Simulation summary

PBE0-D3(BJ)/SMD//B3LYP-D4 with 12 explicit outer waters run on the aqueous equilibrium [NbOCl2(OH)2(H2O)]⁻ ⇌ [NbOCl2(OH)3]²⁻ + H⁺ (remark: the same calculation in ωB97M-V/SMD missed its lab check; the method's mean absolute error on like measurements is 2.2 log units) finished: pKa at 25 °C = 1.8
PBEsol (partly with r2SCAN force constants) + T-matrix and Boltzmann transport run on zinc-blende AlAs [F-43m], Cl substituting for As, defect charge +2, conc. 1E20 cm-3, temp. 300 K, relaxation-time approx., w/o free-carrier scattering (remark: the same calculation in r2SCAN missed its lab check on dopants that give free carriers; the defect's scattering is probably a little low; rough, as an atom is too loosely held to be harmonic) finished: phonon frequency (below which 50% of the heat is carried) = 2.5 THz, phonon mean free path (below which 50% of the heat is carried) = 40 nm
r2SCAN + a Boltzmann size-effect model run on C11b MoSi2, J ⟂ [1-11] within the (110) surface plane, single crystal, Fuchs-Sondheimer-type diffuse surfaces with p = 0 (remark: not checked against measurements; its bulk resistivity comes from a calculation that missed its lab check) finished: thin-film resistivity at 295 K (5 nm thick) = 61.0 μΩ cm, thin-film resistivity at 295 K (10 nm thick) = 40.9 μΩ cm, thin-film resistivity at 295 K (20 nm thick) = 29.4 μΩ cm
r2SCAN+rVV10//rev-vdW-DF2 run on the reaction Al(MeCp)(CH3)* → Al(MeCp)* + CH3* on Al/Sc-terminated Al3Sc(111) (remark: this method puts whole depositions too far uphill) finished: reaction energy (each species adsorbed separately) = -0.29 eV